## hexagonal Mg(0001)/spinel Mg2GeO4(110)
r2SCAN+rVV10 results
remark: this method failed a lab check: work of separation
interfacial work of separation: 2.30 J/m²

## Fm-3m Pt(100) on F-43m TiPtGe(100)
r2SCAN+rVV10 results
remark: this method failed a lab check: work of separation
interfacial work of separation: 4.21 J/m²

## trigonal PtSe2(0001)/tetragonal Cr5B3(112)
r2SCAN+rVV10 results
interfacial work of separation: 2.47 J/m²
shortest interatomic distance across the interface: 2.04 Å
contact potential across the interface: -0.0850 eV

## cubic Si(100)/orthorhombic OsAs2(101)
r2SCAN+rVV10 results
interfacial work of separation: 2.32 J/m²
shortest interatomic distance across the interface: 2.30 Å
interface dipole barrier: -0.0501 eV